DFT results

Compound & Symmetry & Theory & Remark & Energy of mixing from BiSCl and BiSeCl in the Pnma structure [meV/atom] \\
\hline
orthorhombic Bi2SeSCl2 & Pmc21, no. 26 & LDA (VWN) & doubtful: it includes the strain energy of another functional's geometry & 6.000 \\